compound  case  functional  Mg-H distance (center to ligand) [Å]  Mg-N distance [Å]  H-Mg-N angle [degrees]
gaseous MgH(NH2)⁺  doublet, cation of: amidohydridomagnesium  ωB97X-D3(BJ)  1.654  2.121  180